First-principles data

formula & symmetry & case & theory & remark & nuclear quadrupole coupling constant (NQCC) of gallium-69 [MHz] & ∫(ρ↑ − ρ↓) dV over the atom's Voronoi cell [electrons] \\
\hline
wurtzite GaN & P63mc & Fe on Ga's site next to Mg on Ga's site, charge 0, spin 2, about Cs symmetry, nucleus: Ga with 4 N at 1.93 to 1.96 Å, 3.2 Å from the atom with the most spin, mean of 2 alike & PBEsol on HSE06 geometries & - & 9.74 & 0.021 \\
monoclinic Ga2O3 & - & point defect Li_Ga, charge +1, spin 3/2, on the Ga site with 4 O at a mean 1.84 Å, about Cs symmetry, nucleus: Ga with 4 O at 1.83 to 1.86 Å, 5.33 Å from the atom with the most spin & DD-PBE0 on HSE06 geometries & the ground state is unsure & -16.8 & -0.004 \\